Task: estimate the r2SCAN + transition-state theory result for interstitial H in amorphous In-Ga-Zn oxide (In:Ga:Zn = 10:1:1) (177-atom sample no. 2) (remark: a learned potential made the glass; not checked against measurements).
Answer: ratio of the proton's diffusivity to the deuteron's (at 100 °C) 3.5, ratio of the proton's diffusivity to the deuteron's (at 200 °C) 2.3, ratio of the proton's diffusivity to the deuteron's (at 300 °C) 1.9 and ratio of the proton's diffusivity to the deuteron's (at 400 °C) 1.7

Q: What does r2SCAN + transition-state theory give for a-In-Ga-O (In:Ga = 2:1) containing an H_i defect (model 2 (180 atoms/cell)) (remark: a learned potential made the glass; not checked against measurements)?
A: The ratio of the proton's diffusivity to the deuteron's (at 100 °C) is 2.7, the ratio of the proton's diffusivity to the deuteron's (at 200 °C) is 2.1, the ratio of the proton's diffusivity to the deuteron's (at 300 °C) is 1.8 and the ratio of the proton's diffusivity to the deuteron's (at 400 °C) is 1.7.

Task: estimate the r2SCAN + transition-state theory result for a-In-Ga-O (In:Ga = 1:1) containing an H_i defect (model 4 (180 atoms/cell)) (remark: a learned potential made the glass; not checked against measurements).
Answer: ratio of the proton's diffusivity to the deuteron's (at 100 °C) 3.8, ratio of the proton's diffusivity to the deuteron's (at 200 °C) 2.6, ratio of the proton's diffusivity to the deuteron's (at 300 °C) 2.1 and ratio of the proton's diffusivity to the deuteron's (at 400 °C) 1.8

Task: estimate the r2SCAN + transition-state theory result for H_i in amorphous InGaZnO4 (model 4 (168 atoms/cell)) (remark: a learned potential made the glass; not checked against measurements).
Answer: ratio of the proton's diffusivity to the deuteron's (at 100 °C) 2.0, ratio of the proton's diffusivity to the deuteron's (at 200 °C) 1.8, ratio of the proton's diffusivity to the deuteron's (at 300 °C) 1.6 and ratio of the proton's diffusivity to the deuteron's (at 400 °C) 1.6

Task: estimate the r2SCAN + transition-state theory result for interstitial H in amorphous In-Ga-Zn oxide (In:Ga:Zn = 5:1:6) (162-atom sample no. 3) (remark: a learned potential made the glass; not checked against measurements).
Answer: ratio of the proton's diffusivity to the deuteron's (at 100 °C) 1.7, ratio of the proton's diffusivity to the deuteron's (at 200 °C) 1.6, ratio of the proton's diffusivity to the deuteron's (at 300 °C) 1.5 and ratio of the proton's diffusivity to the deuteron's (at 400 °C) 1.5

Task: estimate the r2SCAN + transition-state theory result for a-In-Zn-O (In:Zn = 1:2) containing an H_i defect (model 1 (156 atoms/cell)) (remark: a learned potential made the glass; not checked against measurements).
Answer: ratio of the proton's diffusivity to the deuteron's (at 100 °C) 2.0, ratio of the proton's diffusivity to the deuteron's (at 200 °C) 1.8, ratio of the proton's diffusivity to the deuteron's (at 300 °C) 1.6 and ratio of the proton's diffusivity to the deuteron's (at 400 °C) 1.5